| Crystal | Space group | System | Functional | Remark | Result |
|---|---|---|---|---|---|
| sodium aluminum iodide | Pnma | Te_I | the study of a defect (r2SCAN+rVV10, against HSE06's band edges) | - | acceptor PL peak energy 1.92 eV; ΔEf of the defect at midgap under optimal growth conditions for its formation 1.03 eV |
| BaSr3In2O6Cl2 | P-421m | - | r2SCAN+rVV10 | - | static relative permittivity εr screening a point charge 15.0 |
| Mn₄GeSb (001) | P4mm | slab: large | RPBE | - | C adsorption energy (RPBE) 2.65 eV; O adsorption energy (RPBE) 0.56 eV; ΔE_C* − ΔE_O* (RPBE) 2.09 eV |
| LaBiGa2O6 | Cmc21 | - | r2SCAN, without spin-orbit coupling, over all directions | - | me* 0.90 m_0 |
| Li₇Ag₂As₃ | P6₃cm | Hᵢ | the study of a defect (r2SCAN+rVV10, against HSE06's band edges) | - | ΔEf of the defect at midgap under optimal growth conditions for its formation 1.37 eV |
| sulfuryl difluoride (001) | Fmm2 | - | r2SCAN+rVV10 | - | surface formation energy 0.20 J/m² |
| Sc₂Zr₃GeS₁₀ | C2/m | - | r²SCAN | - | net spin moment 0.00 μB per atom |
| MgCdSe₂ | P4̄m2 | Agᵢ | r2SCAN+rVV10 | in a cell of 12 atoms | partial atomic volume of a single added Ag atom 18.7 Å^3 |
| NiCuSb2 | P-3m1 | (10-10) surface | PET-MAD, on structures that it relaxed and DFT didn't | on (10−10), next to Cu and Ni | MLIP activation barrier Ea for H₂ dissociation from the gas phase at MLIP-optimized geometries 0.47 eV; MLIP transition-state energy for H₂ dissociation on MLIP-relaxed structures 0.47 eV |
| CsZn4Ga3Al2Te3Se9 | P1 | - | HSE06 | - | calculated band gap 2.82 eV |
| Ca₅Te₄S | R3̄m | - | HSE06 | - | calculated smallest direct band-gap energy Eg,dir 3.31 eV; calculated Eg (with SOC) 1.90 eV |
| Hg₂CdZnS₄ | P2 | - | an optimally tuned hybrid (PBE-based, with a spin-orbit correction) | - | offset of the lowest direct gap above the band gap, calculated with the optimally tuned hybrid 0.00 eV |